According to DFT-HSE06, an interstitial lithium atom in monoclinic HfO$_{2}$ (P2$_{1}$/c, monoclinic) (charge 0, spin 1/2, about C1 symmetry) (remark: this charge is never the stable one) has a N↑ − N↓ summed over all Hf atoms of 0.63 electrons, a N↑ − N↓ summed over all Li atoms of 0.01 electrons and a N↑ − N↓ summed over all O atoms of 0.36 electrons. At the DFT-HSE06 level, a silicon vacancy in zircon-type HfSiO$_{4}$ (charge -2, spin 1, about C2 symmetry) (remark: this charge is never the stable one) shows a N↑ − N↓ summed over all Hf atoms of -0.02 electrons, a N↑ − N↓ summed over all O atoms of 2.00 electrons and a N↑ − N↓ summed over all Si atoms of 0.02 electrons.